DFT results

rSCAN gives NbNi2In (P4/mmm) a DOS within ~0.2 eV of E_F of 0.635 states/eV per atom and a mean Fermi speed of 3.496 10⁵ m/s. r2SCAN meta-GGA gives V3CrO8 (Immm) a theoretical E_g of 0.00 eV. DFT-LDA predicts that TiCo2Ta (P4/mmm) has a DOS within ~0.4 eV of E_F of 1.369 states/eV per atom and a maximum local spin moment of 0.388 μB. DFT (PBEsol) gives LiNbO3 (C2/m) (+1.6% uniaxial strain along [010]) a directionally averaged hole effective mass (harmonic mean) of 1.433 mₑ, an E(ε) − E(0) of 1.386 meV/atom and a uniaxial stress σ (positive in tension) of 2.488 GPa.